Q: What does HSE06 on r2SCAN geometries give for a Ga atom (bonded to 5 O; to 4 O without the defect; 2.52 Å from the defect) at interstitial H (charge -1; as a hydroxyl; nearest metals Ga at 2.3 Å, Zn at 2.4 Å, Ga at 2.5 Å, Ga at 2.5 Å and Zn at 2.7 Å) in gallium zinc oxide (amorphous, 2 Ga per 1 Zn) (remark: such values missed their lab check; a learned potential made the glass; metals trap two of the electrons; includes a lasting rearrangement of the glass)?
A: The C_Q (e²qQ/h) of ⁷¹Ga is -16.5 MHz.

Task: estimate the r2SCAN meta-GGA result for a Ga atom (bonded to 5 O; 3.83 Å from the defect) at an O vacancy holding one H (charge +1; as H on metal; the missing O was bonded to 2 In and 2 Ga; nearest metals In at 2.1 Å, Ga at 2.2 Å, Ga at 2.4 Å, In at 2.5 Å and Zn at 2.9 Å) in amorphous indium gallium zinc oxide with an atomic ratio of In:Ga:Zn = 2:3:1 (remark: such values missed their lab check; a learned potential made the glass).
Answer: C_Q (e²qQ/h) of ⁷¹Ga 20.0 MHz and quadrupolar asymmetry parameter ηQ 0.41

Q: What does LAK on r2SCAN geometries give for a Ga atom (neighbours O at 1.79, 1.83 and 1.90 Å; H at 1.68 Å; nearest metal Ga at 2.89 Å; 1.68 Å from the defect) at an O vacancy holding one H (charge +1; as H on metal; the missing O was bonded to 2 In and 2 Ga; nearest metals Ga at 1.8 Å, Ga at 2.1 Å, In at 2.5 Å, In at 2.6 Å and In at 3.6 Å) in amorphous indium gallium zinc oxide with an atomic ratio of In:Ga:Zn = 3:2:1 (remark: such values missed their lab check; a learned potential made the glass)?
A: The C_Q (e²qQ/h) of ⁷¹Ga is -25.6 MHz and the quadrupolar asymmetry parameter ηQ is 0.53.

Task: estimate the HSE06 on r2SCAN geometries result for a Ga atom (bonded to 4 O at 1.83 to 1.95 Å) in indium gallium oxide (amorphous, 1 In per 1 Ga) (quenched, defect-free, sample ID 5) (remark: such values missed their lab check; a learned potential made the glass).
Answer: C_Q (e²qQ/h) of ⁷¹Ga -27.2 MHz

Q: What does LAK on r2SCAN geometries give for a Ga atom (bonded to 4 O; 2.70 Å from the defect) at interstitial H (charge -1; as a hydroxyl; nearest metals Zn at 2.2 Å, Zn at 2.5 Å, Ga at 2.7 Å, Ga at 2.8 Å and Ga at 3.0 Å) in gallium zinc oxide (amorphous, 1 Ga per 1 Zn) (remark: such values missed their lab check; a learned potential made the glass; metals trap two of the electrons; the sign means little, as η is near 1)?
A: The C_Q (e²qQ/h) of ⁷¹Ga is 11.6 MHz.

Q: What does HSE06 on r2SCAN geometries give for a Ga atom (bonded to 4 O; to 5 O without the defect; 2.04 Å from the defect) at an O vacancy holding one H (charge +1; as H on metal; the missing O was bonded to 1 In and 2 Ga; nearest metals Ga at 2.0 Å, In at 2.1 Å, Ga at 2.2 Å, Ga at 3.1 Å and In at 3.6 Å) in amorphous indium gallium zinc oxide with an atomic ratio of In:Ga:Zn = 1:4:1 (remark: such values missed their lab check; a learned potential made the glass)?
A: The C_Q (e²qQ/h) of ⁷¹Ga is -25.1 MHz.

Task: estimate the HSE06 on r2SCAN geometries result for a Ga atom (bonded to 4 O; 2.46 Å from the defect) at interstitial H (charge -1; as a hydroxyl; nearest metals Ga at 2.5 Å, Ga at 2.5 Å, Ga at 2.6 Å, Ga at 2.6 Å and Ga at 2.9 Å) in amorphous In-Ga oxide (In:Ga = 1:5) (remark: such values missed their lab check; a learned potential made the glass; metals trap two of the electrons, and in HSE06 such forms are almost never as stable as charge +1; includes a lasting rearrangement of the glass).
Answer: C_Q (e²qQ/h) of ⁷¹Ga 31.1 MHz

Task: estimate the HSE06 on r2SCAN geometries result for a Ga atom (bonded to 5 O; 3.96 Å from the defect) at an O vacancy with one H 2.2 Å away (charge -1; as H on metal; the missing O was bonded to 2 Ga and 1 Zn; the metals nearest to the vacant site are Ga at 1.6 Å, Ga at 1.7 Å, Zn at 2.4 Å, Ga at 3.0 Å and Ga at 3.1 Å) in gallium zinc oxide (amorphous, 5 Ga per 1 Zn) (remark: such values missed their lab check; a learned potential made the glass; metals trap two of the electrons).
Answer: C_Q (e²qQ/h) of ⁷¹Ga 5.5 MHz